DFT (r2SCAN) gives an O atom (bonded to 1 In, 1 Ga and 1 Zn at 1.82 to 2.24 Å) in amorphous InGaZnO4 (cooled at 270 K/ps) (defect-free, quenched sample 7) (remark: such values missed their lab check; a learned potential made the glass) a ¹⁷O NMR quadrupolar coupling parameter C_Q of 5.64 MHz and an electric-field-gradient (EFG) asymmetry η of 0.23.